According to PBE0@PBE, MgO in F-43m has a calculated energy gap of 6.12 eV. Measurements on MgO (magnesia, Fm-3m) find a band gap of 7.8 eV.

At the RPBE level, Ni$_5$PdSn$_2$ in #25 (with the lattice vectors of PdAg$_5$Sn$_2$) shows a calculated energy gap of 0.00 eV.